Simulation summary

Task: estimate the r²SCAN result for K7BaW8O24 [Pm-3m].
Answer: bulk modulus B 223 GPa